Computed values

Crystal  System  Functional  Remark  Result
amorphous Ga-Zn-O with Ga:Zn = 1:2  Zn atom (bonded to 4 O at 1.95 to 2.18 Å), quenched, defect-free, sample ID 4  r2SCAN  such values missed their lab check; a learned potential made the glass  ⁶⁷Zn quadrupolar coupling constant C_Q 19.8 MHz; EFG asymmetry parameter η 0.81
amorphous In-Zn-O with In:Zn = 1:5  Zn atom (bonded to 4 O; 3.73 Å from the defect) at an O vacancy holding one H (charge +1; as H on metal; the missing O was bonded to 4 Zn; nearest metals Zn at 1.9 Å, Zn at 2.0 Å, Zn at 2.0 Å, Zn at 2.6 Å and In at 3.0 Å)  HSE06 on r2SCAN geometries  such values missed their lab check; a learned potential made the glass  ⁶⁷Zn quadrupolar coupling constant C_Q 16.0 MHz
amorphous phase of In-Ga-Zn-O with 1:1:2 cation stoichiometry  Zn atom (neighbours O at 1.90, 1.95 and 1.96 Å; H at 1.71 Å; nearest metal Ga at 2.85 Å; 1.71 Å from the defect) at interstitial H (charge -1; as H on metal; nearest metals Zn at 1.7 Å, Ga at 1.7 Å, Zn at 2.6 Å, Ga at 3.2 Å and In at 3.3 Å)  HSE06 on r2SCAN geometries  such values missed their lab check; a learned potential made the glass; usually not the lowest form at this charge; includes a lasting rearrangement of the glass  ⁶⁷Zn quadrupolar coupling constant C_Q -13.2 MHz; EFG asymmetry parameter η 0.24
amorphous In-Zn oxide (In:Zn = 1:2)  Zn atom (bonded to 4 O at 1.90 to 2.05 Å), defect-free, quenched sample 3  r2SCAN  such values missed their lab check; a learned potential made the glass  ⁶⁷Zn quadrupolar coupling constant C_Q 21.0 MHz; EFG asymmetry parameter η 0.58
amorphous phase of In-Ga-Zn-O with 3:1:1 cation stoichiometry  Zn atom (with a share of the trapped electrons; neighbours O at 1.96, 1.97 and 2.18 Å; nearest metal Zn at 2.51 Å; 1.55 Å from the defect) at an O vacancy with one H 2.1 Å away (charge -1; as H on metal; the missing O was bonded to 1 In and 3 Zn; the metals nearest to the vacant site are Zn at 1.6 Å, Zn at 1.9 Å, In at 2.0 Å, Zn at 2.7 Å and Zn at 3.3 Å)  HSE06 on r2SCAN geometries  such values missed their lab check; a learned potential made the glass; it may ionize in a larger cell; metals trap two of the electrons, and in HSE06 such forms are almost never as stable as charge +1  ⁶⁷Zn quadrupolar coupling constant C_Q 20.2 MHz; EFG asymmetry parameter η 0.15
amorphous Ga-Zn-O with Ga:Zn = 1:5  Zn atom (bonded to 4 O; 3.26 Å from the defect) at an O vacancy holding one H (charge +1; as H on metal; the missing O was bonded to 5 Zn; nearest metals Zn at 1.9 Å, Zn at 2.3 Å, Zn at 2.3 Å, Zn at 2.4 Å and Zn at 2.7 Å)  LAK on r2SCAN geometries  such values missed their lab check; a learned potential made the glass  ⁶⁷Zn quadrupolar coupling constant C_Q 30.2 MHz
amorphous phase of In-Ga-Zn-O with 1:3:6 cation stoichiometry  Zn atom (bonded to 4 O; 3.48 Å from the defect) at interstitial H (charge -1; as H on metal; nearest metals Zn at 1.6 Å, Zn at 1.7 Å, Zn at 2.9 Å, Zn at 3.1 Å and Zn at 3.2 Å)  LAK on r2SCAN geometries  such values missed their lab check; a learned potential made the glass; usually not the lowest form at this charge; includes a lasting rearrangement of the glass  ⁶⁷Zn quadrupolar coupling constant C_Q 12.2 MHz
amorphous In-Ga-Zn oxide (In:Ga:Zn = 1:4:1)  Zn atom (bonded to 4 O; 3.64 Å from the defect) at an O vacancy holding one H (charge +1; as H on metal; the missing O was bonded to 1 In, 1 Ga and 1 Zn; nearest metals Ga at 2.1 Å, Zn at 2.1 Å, In at 2.7 Å, Ga at 2.7 Å and Zn at 3.1 Å)  LAK on r2SCAN geometries  such values missed their lab check; a learned potential made the glass  ⁶⁷Zn quadrupolar coupling constant C_Q 22.2 MHz
amorphous In-Zn-O with In:Zn = 2:1  Zn atom (neighbours O at 1.94, 1.95 and 2.01 Å; H at 1.66 Å; nearest metal In at 2.94 Å; 1.66 Å from the defect) at an O vacancy with one H 4.4 Å away (charge -1; as H on metal; the missing O was bonded to 2 In and 2 Zn; the metals nearest to the vacant site are In at 1.8 Å, In at 2.0 Å, Zn at 2.2 Å, Zn at 3.2 Å and In at 3.5 Å)  LAK on r2SCAN geometries  such values missed their lab check; a learned potential made the glass; the structure isn't a minimum in HSE06; it may ionize in a larger cell; metals trap two of the electrons, and in HSE06 such forms are almost never as stable as charge +1  ⁶⁷Zn quadrupolar coupling constant C_Q 16.8 MHz; EFG asymmetry parameter η 0.35
amorphous Ga-Zn oxide (Ga:Zn = 2:1)  Zn atom (bonded to 4 O; 2.45 Å from the defect) at interstitial H (charge -1; as a hydroxyl; nearest metals Ga at 2.4 Å, Zn at 2.4 Å, Zn at 2.5 Å, Ga at 3.0 Å and Ga at 3.4 Å)  r2SCAN  such values missed their lab check; a learned potential made the glass; metals trap two of the electrons; includes a lasting rearrangement of the glass  ⁶⁷Zn quadrupolar coupling constant C_Q 22.7 MHz; EFG asymmetry parameter η 0.81
amorphous phase of In-Ga-Zn-O with 5:1:6 cation stoichiometry  Zn atom (bonded to 4 O; 3.65 Å from the defect) at an O vacancy holding one H (charge -1; as H on metal; the missing O was bonded to 2 In and 1 Ga; nearest metals Ga at 1.6 Å, In at 1.7 Å, In at 2.4 Å, Zn at 3.3 Å and Zn at 3.7 Å)  r2SCAN  such values missed their lab check; a learned potential made the glass; it may ionize in a larger cell; metals trap two of the electrons, and in HSE06 such forms are almost never as stable as charge +1  ⁶⁷Zn quadrupolar coupling constant C_Q 18.3 MHz; EFG asymmetry parameter η 0.71
amorphous In-Zn-O with In:Zn = 1:3  Zn atom (with a share of the trapped electrons; neighbours O at 1.90 and 2.05 Å; nearest metal Zn at 2.45 Å; 1.75 Å from the defect) at an O vacancy (charge 0; the missing O was bonded to 1 In and 3 Zn; nearest metals Zn at 1.8 Å, Zn at 1.9 Å, In at 2.2 Å, Zn at 2.8 Å and Zn at 3.4 Å)  r2SCAN  such values missed their lab check; a learned potential made the glass  ⁶⁷Zn quadrupolar coupling constant C_Q 39.8 MHz; EFG asymmetry parameter η 0.69
amorphous phase of In-Ga-Zn-O with 5:1:3 cation stoichiometry  Zn atom (bonded to 4 O; 3.39 Å from the defect) at an O vacancy holding one H (charge -1; as H on metal; the missing O was bonded to 1 In, 1 Ga and 1 Zn; nearest metals Zn at 1.5 Å, In at 2.1 Å, Ga at 2.5 Å, Zn at 3.3 Å and Zn at 3.4 Å)  r2SCAN  such values missed their lab check; a learned potential made the glass; it may ionize in a larger cell; metals trap two of the electrons, and in HSE06 such forms are almost never as stable as charge +1; the sign means little, as η is near 1  ⁶⁷Zn quadrupolar coupling constant C_Q -20.7 MHz; EFG asymmetry parameter η 0.95
amorphous In-Ga-Zn oxide (In:Ga:Zn = 2:1:3)  Zn atom (bonded to 3 O at 1.88 to 1.99 Å), defect-free, quenched sample 3  r2SCAN  such values missed their lab check; a learned potential made the glass  ⁶⁷Zn quadrupolar coupling constant C_Q 49.2 MHz; EFG asymmetry parameter η 0.47
amorphous Ga-Zn-O with Ga:Zn = 1:1  Zn atom (bonded to 4 O; 3.42 Å from the defect) at interstitial H (charge -1; as H on metal; nearest metals Zn at 1.7 Å, Ga at 1.8 Å, Zn at 3.1 Å, Zn at 3.2 Å and Ga at 3.2 Å)  r2SCAN  such values missed their lab check; a learned potential made the glass; usually not the lowest form at this charge  ⁶⁷Zn quadrupolar coupling constant C_Q 23.6 MHz; EFG asymmetry parameter η 0.60
amorphous phase of In-Ga-Zn-O with 1:1:4 cation stoichiometry  Zn atom (bonded to 4 O; 2.53 Å from the defect) at interstitial H (charge -1; as a hydroxyl; nearest metals Zn at 2.3 Å, Zn at 2.5 Å, Zn at 2.5 Å, Zn at 2.6 Å and Ga at 2.9 Å)  HSE06 on r2SCAN geometries  such values missed their lab check; a learned potential made the glass; it may ionize in a larger cell; metals trap two of the electrons, and in HSE06 such forms are almost never as stable as charge +1; includes a lasting rearrangement of the glass  ⁶⁷Zn quadrupolar coupling constant C_Q 26.6 MHz